Calculated properties

With r2SCAN, we obtain for Cs$_{2}$S in No. 225 a net magnetic moment μ of 0.0 μB/atom. With r2SCAN+rVV10, we obtain for the (301) surface plane of InSe in No. 87 a surface energy per unit area of 0.6 J/m^2. Calculations on LiSr$_{4}$CuNi$_{2}$N$_{4}$ in No. 65 (double counting: fixed, bands: pbesol, kelvin: 600) with PBEsol+DMFT at 600 K with a fixed double counting, paramagnetic yield a DMFT bandgap E$_{g}$ in the PM phase of 0.5 eV, a largest long-time local moment (z component, paramagnetic DMFT) of 0.87 Bohr magnetons and a largest equal-time local moment along one axis in DMFT of 1.11 Bohr magnetons. With r2SCAN, we obtain for Sr$_{3}$Y$_{2}$Si$_{3}$ in No. 193 a net magnetic moment μ of 0.0 μB/atom. Calculations on Mn3Fe in R-3m with r2SCAN yield a crystal density of 7.16 g/cc, a decomposition energy ΔE$_{d}$ (compound minus competing phases) of 129 meV atom⁻¹, an energy of cohesion of 3.46 eV/atom and a density of states at the Fermi energy of 0.90 per eV per atom. Calculations on Cu$_{3}$Sn$_{2}$O$_{5}$ in No. 36 with r2SCAN+rVV10 yield a calculated bandgap energy of 0.0 eV. With r2SCAN, we obtain for Ta$_{4}$B$_{3}$ in No. 141 a mean atomic volume of 12 Å3/atom. Calculations on LuNbO$_{3}$ in No. 1 with r2SCAN yield a net magnetic moment μ of 0.0 μB/atom. Calculations on ordered Mg$_{0.5}$Cd$_{0.5}$GeAsP in No. 5 with r2SCAN+rVV10 yield a net magnetic moment μ of 0.0 μB/atom. Experiment gives NbO2 (I41/a) a density of 5.9 g/cm³ (X-ray). Calculations on α-NbO$_{2}$ in No. 88 with r2SCANh yield a calculated lowest direct bandgap of 1.48 eV, a crystal density of 5.92 g/cc and a decomposition energy ΔE$_{d}$ (compound minus competing phases) of -28 meV atom⁻¹. Calculations on MoFe$_{3}$Au$_{3}$ZnSn in No. 71 with r2SCAN (remark: the magnetic order is undecided) yield a net magnetic moment μ of 0.9 μB/atom. Calculations on YPd$_{3}$Bi$_{3}$ in No. 194 with r2SCAN+rVV10 yield a crystal density of 10.89 g/cc, a decomposition energy ΔE$_{d}$ (compound minus competing phases) of 200 meV atom⁻¹, an energy of cohesion of 4.04 eV/atom and a density of states at the Fermi energy of 0.55 per eV per atom.